Computed values

formula & space group & system & method & remark & result \\
\hline
Ni₅Al₃ & Cmmm, #65 & nickel vacancy (V_{Ni}), site multiplicity 2, site symmetry mmm, a < b & r2SCAN + dilute-defect thermodynamics & this method missed its lab check on diffusion in compounds & effective defect formation energy E_f,eff from the local Arrhenius slope of concentration at 300 °C, stoichiometric compound 1.40 eV; apparent defect formation energy at 300 °C, 0.2 at.% excess Al 1.24 eV; apparent defect formation energy at 300 °C, 0.2 at.% excess Ni 1.56 eV \\
Lu3Pd4 & R-3 & r2SCAN structure & r2SCAN meta-GGA & - & product of bulk resistivity and electron mean free path for current along a, with constant mean free path 22.2 ×10⁻¹⁶ Ω m²; c-axis ρ₀λ figure of merit in the constant-mean-free-path approximation 22.7 ×10⁻¹⁶ Ω m²; product of bulk resistivity and electron mean free path ρ0λ (constant λ, conductivity averaged over directions) 22.4 ×10⁻¹⁶ Ω m² \\
gaseous Me2S2 & - & name: dimethyl disulfide & ωB97X-D3(BJ) & - & bond length between C and H 1.090 angstrom; bond length between C and S 1.806 angstrom; R_S–S 2.026 angstrom \\
gas-phase dissociative electron attachment e⁻ + SnMe3(vinyl) → SnMe3 + C2H3⁻ & - & - & ωB97M-V//ωB97X-D3(BJ) & not checked against measurements & Eth (thermochemical, 0 K) 2.61 eV \\
gaseous SiMe2(OH) & - & name: hydroxodimethylsilicon & ωB97M-V without VV10//ωB97X-D3(BJ) & - & molecular dipole moment 1.13 D \\
adsorbed Ru 2-mer on O-modified Mo(110) (2×1 adlayer, θ = 1/2, threefold-coordinated sites) & - & lowest energy found, reactions with the surface allowed & RPBE & the same calculation in r2SCAN+rVV10 missed its lab check; may include a change of the surface itself; it reacts with the surface, and a lower structure may well be missing & Eb/n relative to isolated adatoms (positive = attractive) 0.63 eV; formation energy per atom relative to the bulk metal 1.19 eV; per-atom atomization energy of the supported cluster, to free atoms and the bare surface 4.78 eV \\
atomic Ti adlayer on N/Ti-terminated TiN(100) & - & simulation cell of 1.07 nm² in the surface plane & optB88-vdW//rev-vdW-DF2 & not checked against measurements & adsorbate formation energy averaged over the layer, 0.9 nm⁻², taking Ti(s) as the zero of energy for Ti 2.06 eV; adsorbate formation energy averaged over the layer, 11.2 nm⁻², taking Ti(s) as the zero of energy for Ti 0.11 eV; adsorbate formation energy averaged over the layer, 14.0 nm⁻², taking Ti(s) as the zero of energy for Ti 0.18 eV \\
Ru₂Si & Pnma, #62 & C substituting for Si in an off-center position & RPBE + defect scattering theory & not checked against measurements & Tr(Δρ0)/(3c) (c → 0) 20.6 μΩ cm per at.% \\
single Ru adatom at a densely packed step edge of W(110) & - & - & DFT (PBEsol) & - & energy change on moving from the terrace to the foot of the step -0.173 eV \\
non-crystalline In–Ga–Zn oxide with [In]:[Ga]:[Zn] = 1:2:1 & - & O atom (bonded to 1 In and 2 Ga at 1.84 to 2.13 Å), defect-free, melt-quenched sample 2 & LAK on r2SCAN geometries & such values missed their lab check; a learned potential made the glass & C_Q(¹⁷O) 4.07 MHz \\
gas-phase reaction Al(N(CH3)2)2(EtCp) → AlH(N(CH3)2)(EtCp) + CH3NCH2 & - & - & transition-state theory on PBE0-D3(BJ) with Lindemann falloff & the same calculation in ωB97M-V missed its lab check on main-group rates & log10 of the first-order rate constant in s⁻¹ at 300 °C under 100 Pa of N₂ -2.6 \\
the gas-phase reaction SiF4 + H2O → SiF3(OH) + HF & - & - & PBE0-D3(BJ) & not checked against measurements; the barrier from the reactants' complex may be much higher & single-step enthalpy barrier at 298 K from separated reactants 88.5 kJ mol⁻¹; S(TS) − ΣS(separated reactants) at 298 K and 1 bar, one step -134 J/(mol K) \\